crystal  system  theory  remark  l = 0 component of the spin population in the atom's PAW augmentation sphere [electrons]  atomic p spin population (PAW sphere) [electrons]  d contribution to the atomic spin moment inside the PAW sphere [electrons]
a-InGaZnO4 (cooling rate 270 K/ps)  Zn atom (neighbours O at 1.97, 1.99, 2.08, 2.11 and 2.27 Å; H at 1.83 Å; nearest metal Zn at 3.12 Å; 1.83 Å from the defect) at interstitial H (charge 0; as H on metal; nearest metals Zn at 1.8 Å, Ga at 2.0 Å, Zn at 2.7 Å, In at 3.1 Å and Ga at 3.1 Å)  LAK on r²SCAN geometries  a learned potential made the glass; the structure isn't a minimum in HSE06; this form is never the stable one in HSE06  -0.012  -0.001  0.066